DFT results

formula & space group & case & theory & remark & C_Q(¹⁴N) [MHz] & spin-up minus spin-down electron count in the atom's Voronoi cell [electrons] \\
\hline
wurtzite AlN & P6₃mc & (Y_Al–Zr_Al) defect complex, charge -1, spin 1, about Cs symmetry, nucleus: N with 2 Al at 1.80 Å, 1 Zr at 2.10 Å and 1 Y at 2.25 Å, 2.1 Å from the atom with the most spin & r²SCAN on HSE06 geometries & sensitive to the k-mesh & 0.70 & 0.097 \\